DFT results

formula & space group & theory & remark & total-energy difference E − E_C2/m [meV atom⁻¹] \\
\hline
titanium(IV) oxide & Pnma & PW91 & doubtful: it includes the strain energy of another functional's geometry & 15.28 \\
BaBiO3 & Pm-3m & r²SCAN & doubtful: it includes the strain energy of another functional's geometry & 25.98 \\
elemental selenium & Pm$\bar{3}$m & DFT-LDA & - & -3.08 \\
CaIrO3-type gallium sesquioxide & - & GGA-PBE & - & 284.1 \\
ordered Mg$_{0.5}$Zn$_{0.5}$O & R$\bar{3}$m & revTPSS & doubtful: it includes the strain energy of another functional's geometry & 3.86 \\
ordered Hf$_{0.5}$Zr$_{0.5}$O$_2$ & I4$_1$/a & GGA-PBE & - & -30.67 \\